Simulation summary

crystal & space group & system & functional & remark & result \\
\hline
α-Al2O3 & R-3c & La on Al's site next to a vacancy of O, charge +1, spin 1/2, about C1 symmetry, nucleus: O with 4 Al at 1.81 to 1.98 Å, 1.81 Å from the atom with the most spin & DD-PBE0 on HSE06 geometries & - & isotropic ¹⁷O hyperfine coupling a -19.2 MHz; axial ¹⁷O hyperfine coupling b (A∥ = a + 2b) -3.47 MHz; quadrupole coupling eQVzz/h of ¹⁷O 2.43 MHz; net spin on the atom (in its Voronoi cell) 0.025 electrons \\
m-HfO$_2$ & - & (Ti$_\text{Hf}$ + Al$_\text{Hf}$) complex, charge 0, spin 1/2, about C1 symmetry, nucleus: O with 1 Al at 2.10 Å, 1 Ti at 2.24 Å and 1 Hf at 2.26 Å, with the most spin & r2SCAN on HSE06 geometries & a lower, rearranged state exists; in a test radical the isotropic part was over 25% off the all-electron value & isotropic ¹⁷O hyperfine coupling a -97.2 MHz; axial ¹⁷O hyperfine coupling b (A∥ = a + 2b) -119 MHz \\
HfZrO$_4$ & Pc & Co$_\text{Hf}$, polar orthorhombic phase, Hf and Zr in alternate (001) planes, charge -1, spin 2, about C1 symmetry, nucleus: O with 2 Zr at 2.00 to 2.13 Å and 1 Co at 2.01 Å, 2.01 Å from the atom with the most spin & DD-PBE0 on HSE06 geometries & - & isotropic ¹⁷O hyperfine coupling a -14.5 MHz; axial ¹⁷O hyperfine coupling b (A∥ = a + 2b) -5.03 MHz; quadrupole coupling eQVzz/h of ¹⁷O -2.80 MHz; net spin on the atom (in its Voronoi cell) 0.120 electrons \\
monoclinic ZrO2 & P21/c & F on O's site next to Nb on Zr's site, charge 0, spin 1, on the O site with 3 Zr at a mean 2.09 Å, about C1 symmetry, nucleus: O with 3 Zr at 2.14 to 2.27 Å and 1 Nb at 2.28 Å, 2.28 Å from the atom with the most spin & DD-PBE0 on HSE06 geometries & - & isotropic ¹⁷O hyperfine coupling a 0.55 MHz; axial ¹⁷O hyperfine coupling b (A∥ = a + 2b) 1.32 MHz; quadrupole coupling eQVzz/h of ¹⁷O -0.46 MHz; net spin on the atom (in its Voronoi cell) 0.044 electrons \\